{"formula": "trigonal CaAgGaSb2", "sg": "#156", "case": "(0001)-plane biaxial strain: +2%, cell clamped out of plane", "xc": "PW91", "density of states within about 0.2 eV of the Fermi energy [states/eV per atom]": 0.284}
{"formula": "AuIn2Sb2", "sg": "P-1", "case": "+1.5% biaxial strain in the (001) plane", "xc": "WC", "density of states within about 0.2 eV of the Fermi energy [states/eV per atom]": 0.389}
{"formula": "tetragonal In3AsSb2", "sg": "#139", "xc": "PBE", "remark": "doubtful: the k-mesh, or the interpolation on it, may be too coarse", "density of states within about 0.2 eV of the Fermi energy [states/eV per atom]": 0.592}
{"formula": "L10 NiFe", "sg": "#123", "case": "under uniaxial strain of +1.5% in the [001] direction", "xc": "revPBE", "density of states within about 0.2 eV of the Fermi energy [states/eV per atom]": 0.629, "average vF [10⁵ m/s]": 4.616, "spin polarisation in the vicinity of the Fermi level [%]": -43.57, "maximum local spin moment [μ_B]": 2.665, "expt.": "unstrained Fe0.5Ni0.5 (alloy, Fm-3m): ordered moment = 2.6 μB (for Fe, neutron diffraction and magnetometry)"}
{"formula": "SiTi", "sg": "I-4m2", "xc": "PBEsol", "density of states within about 0.2 eV of the Fermi energy [states/eV per atom]": 0.411, "average vF [10⁵ m/s]": 3.980}
{"formula": "hexagonal InAlSe3", "sg": "#194", "xc": "PBE+D3(BJ)", "remark": "doubtful", "density of states within about 0.2 eV of the Fermi energy [states/eV per atom]": 0.017}
{"formula": "rhombohedral niobium(IV) telluride (NbTe2)", "sg": "#160", "case": "cell parameters taken from MoTe2", "xc": "RPBE", "density of states within about 0.2 eV of the Fermi energy [states/eV per atom]": 1.082, "average vF [10⁵ m/s]": 2.056}
{"formula": "Mo2Rh", "sg": "Fm-3m", "xc": "revPBE", "density of states within about 0.2 eV of the Fermi energy [states/eV per atom]": 1.183, "average vF [10⁵ m/s]": 3.556}